Computed values

Task: estimate the GGA-PBEsol result for IrCuNi2Al4 (R-3m).
Answer: lowest q = 0 optical phonon frequency ν_opt (minus sign if imaginary) 84.32 cm^-1

Q: What does HSE06 give for YSc2GaC (P4/mmm)?
A: The lowest q = 0 optical phonon frequency ν_opt (minus sign if imaginary) is 91.15 cm^-1.

Q: What does PET-MAD-S 1.6 (machine-learned potential) give for Se8 W5 (C2/m, monoclinic)?
A: The lowest q = 0 optical phonon frequency ν_opt (minus sign if imaginary) is 34.55 cm^-1.

Q: What does HSE06+D3(BJ) give for C₂₆H₁₀F₄S₄ (P2₁/c, monoclinic) (under an applied pressure of 0.5 GPa)?
A: The lowest q = 0 optical phonon frequency ν_opt (minus sign if imaginary) is 21.71 cm^-1.

Task: estimate the r²SCAN result for Cd2 O5 U1 (C2/c, monoclinic) ((001) in-plane biaxial strain of +1%).
Answer: lowest q = 0 optical phonon frequency ν_opt (minus sign if imaginary) 37.60 cm^-1, mean electronic dielectric constant ε_∞ 4.509 and long-wavelength refractive index n_∞ averaged over polarisation directions 2.123

Q: What does PET-OMat-S (machine-learned potential) give for Au2 Pd1 Zn2 (R3̄m, rhombohedral)?
A: The lowest q = 0 optical phonon frequency ν_opt (minus sign if imaginary) is 86.11 cm^-1.

Task: estimate the SevenNet-l3i5 (machine-learned potential) result for As1 Na3 Se3 (R3c, rhombohedral).
Answer: lowest q = 0 optical phonon frequency ν_opt (minus sign if imaginary) 42.15 cm^-1

Task: estimate the PET-OMAD-S (machine-learned potential) result for Ag1 Ca2 (P6̄2m, hexagonal).
Answer: lowest q = 0 optical phonon frequency ν_opt (minus sign if imaginary) 54.84 cm^-1

Q: What does MACE-MPA-0 (machine-learned potential) give for Mn3 Sb8 Y5 (R3̄m, rhombohedral)?
A: The lowest q = 0 optical phonon frequency ν_opt (minus sign if imaginary) is 26.76 cm^-1.

Task: estimate the HSE06 result for BaAg2AlSe4 (I-42m).
Answer: lowest q = 0 optical phonon frequency ν_opt (minus sign if imaginary) 17.88 cm^-1

Task: estimate the LDA result for a 2D sheet of Cd1 Se1 Sn1 Te1 (ε_biax = +2% in plane).
Answer: lowest q = 0 optical phonon frequency ν_opt (minus sign if imaginary) 14.72 cm^-1

Task: estimate the PET-OMAD-S (machine-learned potential) result for As1 B1 P1 Sb1 (R3m, rhombohedral).
Answer: lowest q = 0 optical phonon frequency ν_opt (minus sign if imaginary) 52.06 cm^-1

Q: What does GGA-PBEsol give for BaPbCoGe2 (I4mm)?
A: The lowest q = 0 optical phonon frequency ν_opt (minus sign if imaginary) is 70.81 cm^-1.

Q: What does PET-OMat-S (machine-learned potential) give for MnWCr10 (P-1)?
A: The lowest q = 0 optical phonon frequency ν_opt (minus sign if imaginary) is 145.6 cm^-1.

Q: What does PET-OMat-S (machine-learned potential) give for Co1 Mn1 Ni2 (C2/m, monoclinic)?
A: The lowest q = 0 optical phonon frequency ν_opt (minus sign if imaginary) is 117.2 cm^-1.

Task: estimate the GGA-PBEsol result for Cd2 Se3 Te3 Zn4 (P3m1, trigonal).
Answer: lowest q = 0 optical phonon frequency ν_opt (minus sign if imaginary) 22.52 cm^-1